DFT results

Crystal	System	Method	Remark	Result
clean (0001) surface of ruthenium	N atom (in C6H14N; bonded to 2 C, and to Ru of the surface) of the adsorbed product of the step SiH3(NiPr2) → SiH3* + NiPr2*, surface concentration Γ = 0.99 nm⁻²	r²SCAN+rVV10	the product may have lower forms	r(N-C) 1.47 Å; d(N–Ru_surf) 1.98 Å; vertical offset Δz from the highest non-H atom of the pre-adsorption surface 2.1 Å
amorphous InGaZnO4 of low density (5.53 g/cm³)	Ga atom (bonded to 4 O; 3.51 Å from the defect) at an O vacancy (charge 0; the missing O was bonded to 1 In, 1 Ga and 2 Zn; nearest metals Ga at 1.6 Å, Zn at 1.8 Å, In at 2.2 Å, Zn at 2.6 Å and Ga at 3.5 Å)	LAK on r²SCAN geometries	such values missed their lab check; a learned potential made the glass	⁷¹Ga quadrupole coupling C_Q (eQV_zz/h) -7.5 MHz